formula & space group & functional & second-order elastic constant C46 [GPa] \\
\hline
Nb2Co3B2 & C2/m, no. 12 & r2SCAN meta-GGA & 11.5 \\